DFT results

compound & space group & case & method & V/N [Å³/atom] \\
\hline
Cd3HgS4 & Pmm2 & - & Stillinger-Weber (force field) & 25 \\
GaSb & Fm-3m & - & PET-MAD-S 1.6 (machine-learned potential) & 24 \\
Hf2Sn & I4/mmm & +1.5% biaxial strain in the (001) plane & DFT-PBEsol & 22 \\
SrAuSn₂Ge & I4mm, No. 107 & - & DFT-r2SCAN & 25 \\